With r2SCAN, we obtain for CaZnGe (P63/mmc) a G of 46 GPa and an elastic modulus (E) of 109 GPa.
With r2SCAN, we obtain for Sr2MgIrO6 (I4/m) a G of 55 GPa and an elastic modulus (E) of 147 GPa.
Calculations on CaO2 (Cmce) with r2SCAN yield a G of 47 GPa and an elastic modulus (E) of 122 GPa.
With r2SCAN, we obtain for Cr2BC (Cmcm) a G of 185 GPa and an elastic modulus (E) of 448 GPa.
Calculations on Gd2HfOs6 (R-3m) with r2SCAN yield a G of 66 GPa and an elastic modulus (E) of 181 GPa.
With r2SCAN, we obtain for Ca2Bi (I4/mmm) a G of 27 GPa and an elastic modulus (E) of 64 GPa.
Calculations on low-pressure Mg3BN3 with PBE yield a G of 39 GPa and an elastic modulus (E) of 103 GPa.
Calculations on CaCu2 (Imma) with r2SCAN yield a G of 28 GPa and an elastic modulus (E) of 73 GPa.
With r2SCAN, we obtain for GdNbN2 (P63/mmc) a G of 154 GPa and an elastic modulus (E) of 381 GPa.
With r2SCAN, we obtain for KTa(BO3)2 (R-3c) a G of 34 GPa and an elastic modulus (E) of 86 GPa.
Calculations on LiPN2 (I-42d) with PBE yield a G of 99 GPa and an elastic modulus (E) of 239 GPa.
With PBE, we obtain for ErCoSn (Pnma) a G of 32.8 GPa and an elastic modulus (E) of 89 GPa.
With r2SCAN, we obtain for NaLaGe (P-62m) a G of 31 GPa and an elastic modulus (E) of 75 GPa.
With r2SCAN, we obtain for Mg2V2O7 (C2/m) a G of 45 GPa and an elastic modulus (E) of 119 GPa.
Calculations on PrRe4Si2 (Cmmm) with PBE yield a G of 103.5 GPa and an elastic modulus (E) of 258 GPa.
With r2SCAN, we obtain for V3BC (Cmcm) a G of 137 GPa and an elastic modulus (E) of 347 GPa.
With r2SCAN, we obtain for La2NiOsI (P-6m2) a G of 25 GPa and an elastic modulus (E) of 65 GPa.
With r2SCAN, we obtain for Lu7Ni2Te2 (Imm2) a G of 37 GPa and an elastic modulus (E) of 93 GPa.
With r2SCAN, we obtain for NdFe4Sb12 (Im-3) a G of 60 GPa and an elastic modulus (E) of 143 GPa.
With r2SCAN, we obtain for PbPdF6 (R-3m) a G of 21 GPa and an elastic modulus (E) of 57 GPa.
Calculations on ScRuAs (P-62m) with r²SCAN+rVV10 yield a G of 92 GPa and an elastic modulus (E) of 234 GPa.
Calculations on Au2Sc3F15 (P-1) with r²SCAN+rVV10 yield a G of 15 GPa and an elastic modulus (E) of 39 GPa.
Calculations on RbHP2O6 (Cc) with r2SCAN yield a G of 125 GPa and an elastic modulus (E) of 309 GPa.
Calculations on VBeSi (Pnma) with r2SCAN yield a G of 119 GPa and an elastic modulus (E) of 290 GPa.